Computed values

When the reaction [C5H7O2]* + Ru(EtCp)2 → EtCp* + [C5H7O2]Ru(EtCp)* (Ru(EtCp)2 = bis(ethylcyclopentadienyl)ruthenium) at a full inhibitor layer of acetylacetone (enol) (bound by Hacac + OH* → C5H7O2* + H2O; 3.6 per nm²) on OH-terminated amorphous Al2O3 (7.2 OH nm⁻²) (10 Pa gas pressure, 1.11 nm² cell) is calculated with transition-state theory on optB88-vdW//r2SCAN+rVV10 (remark: not checked against measurements; a surface atom is drawn up, over an unknown barrier; from a constrained structure, not a true saddle; one patch of a glass that a learned potential made; the slab has a lower form; with estimated vibrations), the log10 of the reaction probability per collision (250 °C) is -36.7.

We ran transition-state theory with Eckart tunneling on ωB97M-V//ωB97X-D3(BJ) on the gas-phase reaction Si(OCH3)3(CH2CH2CH3) + Si(OH)(NH2)3 → Si(NH2)3(OSi(OCH3)2(CH2CH2CH3)) + CH3OH (second reactant: a molecular model of a silanol on nitride; surface modeled: silicon nitride) (remark: not checked against measurements) and found that its log10 of the reaction probability per collision (100 °C, high-pressure limit) is -18.1, its log10 of the reaction probability per collision (200 °C, high-pressure limit) is -16.1, its log10 of the reaction probability per collision (300 °C, high-pressure limit) is -14.7 and its log10 of the reaction probability per collision (400 °C, high-pressure limit) is -13.7.

We ran transition-state theory with Eckart tunneling on ωB97M-V//ωB97X-D3(BJ) on the bimolecular gas-phase addition step N2H4 + WOF4 → W(NH2NH)(OH)F4 (remark: not checked against measurements; may be far slower at low pressure) and found that its log10 of the reaction probability per collision (100 °C, high-pressure limit) is -11.5, its log10 of the reaction probability per collision (200 °C, high-pressure limit) is -10.5, its log10 of the reaction probability per collision (300 °C, high-pressure limit) is -9.7 and its log10 of the reaction probability per collision (400 °C, high-pressure limit) is -9.1.

When the gas-phase reaction Si(CH3)3(OCH3) + Si(O)(OSiH3)3 → Si(CH2)(CH3)2(OCH3) + Si(OH)(OSiH3)3 (second reactant: a molecular model of a non-bridging oxygen, which is an Si-O radical; surface modeled: silica) is calculated with transition-state theory with Eckart tunneling on ωB97M-V//ωB97X-D3(BJ) (remark: not checked against measurements; overstated, as the saddle lies below the reactants), the log10 of the reaction probability per collision (100 °C, high-pressure limit) is -5.4, the log10 of the reaction probability per collision (200 °C, high-pressure limit) is -6.0, the log10 of the reaction probability per collision (300 °C, high-pressure limit) is -6.4 and the log10 of the reaction probability per collision (400 °C, high-pressure limit) is -6.6.

When the protolytic elimination of HCl from SiCl4 + CH3CH(CH3)OH to form SiCl3OCH(CH3)2 in the gas phase is calculated with transition-state theory with Eckart tunneling on ωB97M-V//ωB97X-D3(BJ) (remark: this method missed its lab check on rates; part of the path wasn't followed, so the barrier may be higher), the log10 of the reaction probability per collision (100 °C, high-pressure limit) is -13.5, the log10 of the reaction probability per collision (200 °C, high-pressure limit) is -11.9, the log10 of the reaction probability per collision (300 °C, high-pressure limit) is -10.9 and the log10 of the reaction probability per collision (400 °C, high-pressure limit) is -10.1.

We ran transition-state theory on rev-vdW-DF2//r2SCAN+rVV10 on the reaction [C4H9O3P]H* + MoF6 → [C4H9O3P]MoF5* + HF at a full inhibitor layer of butylphosphonic acid (bound by BuPO3H2 → PC4H10O3* + ½ H2; 5.6 per nm²) on bare TiN(100) (1.78 nm² cell, gas at 10 Pa) (remark: not checked against measurements; from a constrained structure, not a true saddle; its electronic state is in doubt; with estimated vibrations) and found that its log10 of the reaction probability per collision (400 °C) is -31.8.

When the gas-phase reaction MoOCl4 + HOSiH2OSiH2OH → MoO(OSiH2OSiH2OH)Cl3 + HCl (second reactant: a molecular model of a pair of neighbouring silanols; surface modeled: silica) is calculated with transition-state theory with Eckart tunneling on ωB97M-V//ωB97X-D3(BJ) (remark: not checked against measurements; a proton relay through the neighboring OH wasn't searched, and can be far lower), the log10 of the reaction probability per collision (100 °C, high-pressure limit) is -7.1, the log10 of the reaction probability per collision (200 °C, high-pressure limit) is -7.0, the log10 of the reaction probability per collision (300 °C, high-pressure limit) is -6.9 and the log10 of the reaction probability per collision (400 °C, high-pressure limit) is -6.9.

When the reaction [C2H4]H* + RuO4 → [C2H4]ORuO2(OH)* at a full inhibitor layer of iodoethane (bound by EtI → C2H5* + I*; 2.7 per nm²) on clean Cu(111) (10 Pa gas pressure, 1.48 nm² cell) is calculated with transition-state theory on rev-vdW-DF2//r2SCAN+rVV10 (remark: not checked against measurements; an upper limit; with estimated vibrations), the log10 of the reaction probability per collision (250 °C) is 0.0.

When the reaction [C4H9O3P]H* + MoCl5 → [C4H9O3P]MoCl4* + HCl at a full inhibitor layer of butylphosphonic acid (bound by BuPO3H2 → PC4H10O3* + H*; 3.8 per nm²) on clean TiSi2(001) with the C54 structure (10 Pa gas pressure, 1.57 nm² cell) is calculated with transition-state theory on rev-vdW-DF2//r2SCAN+rVV10 (remark: not checked against measurements; each molecule is taken to wait as the bound ion; from a constrained structure, not a true saddle; the constraint may raise the top; the products lie above the transition state; the slab has a lower form; with estimated vibrations), the log10 of the reaction probability per collision (400 °C) is -5.3.

When the homogeneous gas reaction IrH(CO)4 + OH → Ir(CO)4 + H2O (abstraction route) is calculated with transition-state theory with Eckart tunneling on ωB97M-V//ωB97X-D3(BJ) (remark: not checked against measurements; overstated, as the saddle lies below the reactants; strong spin-orbit coupling is left out), the log10 of the reaction probability per collision (100 °C, high-pressure limit) is -2.0, the log10 of the reaction probability per collision (200 °C, high-pressure limit) is -2.2, the log10 of the reaction probability per collision (300 °C, high-pressure limit) is -2.2 and the log10 of the reaction probability per collision (400 °C, high-pressure limit) is -2.3.

When the reaction SiH3(nBu) → SiH2(nBu)* + H* (SiH3(nBu) = butylsilane) on clean Ru(0001) (10 Pa gas pressure, 1.01 nm² cell) is calculated with transition-state theory on r2SCAN+rVV10 (remark: this method missed its lab check on sticking probabilities; an upper limit; no saddle was found), the log10 of the reaction probability per collision (250 °C) is 0.0.

We ran transition-state theory with Eckart tunneling on ωB97M-V//ωB97X-D3(BJ) on the abstraction SiCl(CH3)3(g) + H(g) → SiCl(CH2)(CH3)2(g) + H2(g) and found that its log10 of the reaction probability per collision (100 °C, high-pressure limit) is -7.0, its log10 of the reaction probability per collision (200 °C, high-pressure limit) is -6.1, its log10 of the reaction probability per collision (300 °C, high-pressure limit) is -5.4 and its log10 of the reaction probability per collision (400 °C, high-pressure limit) is -4.8.

When the gas-phase abstraction SiH2Cl2 + SiCl3 → SiH2Cl + SiCl4 is calculated with transition-state theory with Eckart tunneling on ωB97M-V//ωB97X-D3(BJ), the log10 of the reaction probability per collision (100 °C, high-pressure limit) is -14.4, the log10 of the reaction probability per collision (200 °C, high-pressure limit) is -12.3, the log10 of the reaction probability per collision (300 °C, high-pressure limit) is -10.8 and the log10 of the reaction probability per collision (400 °C, high-pressure limit) is -9.8.

We ran transition-state theory with Eckart tunneling on ωB97M-V//ωB97X-D3(BJ) on the gas-phase ligand exchange Pt(CH3)2(cod) + AlH3 → PtH(CH3)(cod) + AlH2(CH3) (cod: 1,5-cyclooctadiene) (remark: not checked against measurements; one step's saddle wasn't found in DFT; overstated, as the saddle lies below the reactants) and found that its log10 of the reaction probability per collision (100 °C, high-pressure limit) is 0.0, its log10 of the reaction probability per collision (200 °C, high-pressure limit) is -0.1, its log10 of the reaction probability per collision (300 °C, high-pressure limit) is -0.5 and its log10 of the reaction probability per collision (400 °C, high-pressure limit) is -1.0.

When the vapor-phase ligand redistribution MoF6 + Al(N(CH3)2)3 → Mo(N(CH3)2)F5 + Al(N(CH3)2)2F is calculated with transition-state theory with Eckart tunneling on ωB97M-V//ωB97X-D3(BJ) (remark: not checked against measurements; overstated, as the saddle lies below the reactants), the log10 of the reaction probability per collision (100 °C, high-pressure limit) is -4.4, the log10 of the reaction probability per collision (200 °C, high-pressure limit) is -4.6, the log10 of the reaction probability per collision (300 °C, high-pressure limit) is -4.7 and the log10 of the reaction probability per collision (400 °C, high-pressure limit) is -4.7.

When the reaction MoCl5 → MoCl4* + Cl* at a full inhibitor layer of benzaldehyde (bound by benzaldehyde → C7H5O* + ½ H2; 2.0 per nm²), less one molecule per cell, on bare Mo(110) (1.54 nm² cell, gas at 10 Pa) is calculated with transition-state theory on rev-vdW-DF2//r2SCAN+rVV10 (remark: not checked against measurements; an upper limit; with estimated vibrations), the log10 of the reaction probability per collision (400 °C) is 0.0.

We ran transition-state theory with Eckart tunneling on ωB97M-V//ωB97X-D3(BJ) on the gas-phase ligand exchange Si(CH3)3(N(CH3)2) + AlCl3 → SiCl(CH3)3 + Al(N(CH3)2)Cl2 (remark: not checked against measurements; overstated, as the saddle lies below the reactants; the pair may be trapped as a complex) and found that its log10 of the reaction probability per collision (100 °C, high-pressure limit) is -5.6, its log10 of the reaction probability per collision (200 °C, high-pressure limit) is -5.9, its log10 of the reaction probability per collision (300 °C, high-pressure limit) is -6.1 and its log10 of the reaction probability per collision (400 °C, high-pressure limit) is -6.2.

When the silylation channel of the gas-phase Si(CH3)4 + SiH4 reaction leading to CH3Si(CH3)2SiH3 + CH4 is calculated with transition-state theory with Eckart tunneling on ωB97M-V//ωB97X-D3(BJ) (remark: not checked against measurements), the log10 of the reaction probability per collision (100 °C, high-pressure limit) is -49.0, the log10 of the reaction probability per collision (200 °C, high-pressure limit) is -39.4, the log10 of the reaction probability per collision (300 °C, high-pressure limit) is -33.0 and the log10 of the reaction probability per collision (400 °C, high-pressure limit) is -28.5.

When the homogeneous gas reaction GeCl2 + SiH3 → GeCl + SiH3Cl (abstraction route) is calculated with transition-state theory with Eckart tunneling on ωB97M-V//ωB97X-D3(BJ) (remark: overstated, as the saddle lies below the reactants), the log10 of the reaction probability per collision (100 °C, high-pressure limit) is -0.1, the log10 of the reaction probability per collision (200 °C, high-pressure limit) is -0.5, the log10 of the reaction probability per collision (300 °C, high-pressure limit) is -1.1 and the log10 of the reaction probability per collision (400 °C, high-pressure limit) is -1.5.

We ran transition-state theory on optB88-vdW//r2SCAN+rVV10 on the reaction Mo(PhEt)2 → C16H19Mo* + H* (by C-H scission; Mo(PhEt)2 = bis(ethylbenzene)molybdenum) at a full inhibitor layer of aniline (bound by aniline → C6H6N* + ½ H2; 2.0 per nm²), less one molecule per cell, on clean W(110) (10 Pa gas pressure, 1.48 nm² cell) (remark: not checked against measurements; a structure isn't fully relaxed; with estimated vibrations) and found that its log10 of the reaction probability per collision (250 °C) is 0.0.

When the gas-phase reaction Si(CH3)3(N(CH3)2) + Si(OH)(OSiH3)3 → Si(CH3)3(OSi(OSiH3)3) + HN(CH3)2 (second reactant: a molecular model of a lone silanol; surface modeled: silica) is calculated with transition-state theory with Eckart tunneling on ωB97M-V//ωB97X-D3(BJ) (remark: not checked against measurements), the log10 of the reaction probability per collision (100 °C, high-pressure limit) is -11.7, the log10 of the reaction probability per collision (200 °C, high-pressure limit) is -11.1, the log10 of the reaction probability per collision (300 °C, high-pressure limit) is -10.7 and the log10 of the reaction probability per collision (400 °C, high-pressure limit) is -10.4.

We ran transition-state theory with Eckart tunneling on ωB97M-V//ωB97X-D3(BJ) on the vapor-phase conversion of SiH3N(CH3)2 and SiH2Cl2 into SiH3Cl and SiH2ClN(CH3)2 by exchange of ligands (remark: not checked against measurements) and found that its log10 of the reaction probability per collision (100 °C, high-pressure limit) is -12.0, its log10 of the reaction probability per collision (200 °C, high-pressure limit) is -10.9, its log10 of the reaction probability per collision (300 °C, high-pressure limit) is -10.1 and its log10 of the reaction probability per collision (400 °C, high-pressure limit) is -9.5.

When the gas-phase protolysis Ru(EtCp)(dmpd) + HCOOH → Ru(EtCp)(HCOO) + Hdmpd (Hdmpd: 2,4-dimethyl-1,3-pentadiene, dmpd: 2,4-dimethylpentadienyl) is calculated with transition-state theory with Eckart tunneling on ωB97M-V//ωB97X-D3(BJ) (remark: this method missed its lab check on rates; part of the path wasn't followed, so the barrier may be higher), the log10 of the reaction probability per collision (100 °C, high-pressure limit) is -15.4, the log10 of the reaction probability per collision (200 °C, high-pressure limit) is -13.4, the log10 of the reaction probability per collision (300 °C, high-pressure limit) is -12.1 and the log10 of the reaction probability per collision (400 °C, high-pressure limit) is -11.1.

We ran transition-state theory with Eckart tunneling on ωB97M-V//ωB97X-D3(BJ) on the gas-phase reaction Hf(CH3O)(MeCp)2(CH3) + SiH3NHSiH3 → Hf(N(SiH3)2)(CH3O)(MeCp)2 + CH4 (second reactant: a molecular model of an imide bridge; surface modeled: silicon nitride) (remark: not checked against measurements) and found that its log10 of the reaction probability per collision (100 °C, high-pressure limit) is -20.6, its log10 of the reaction probability per collision (200 °C, high-pressure limit) is -18.1, its log10 of the reaction probability per collision (300 °C, high-pressure limit) is -16.4 and its log10 of the reaction probability per collision (400 °C, high-pressure limit) is -15.2.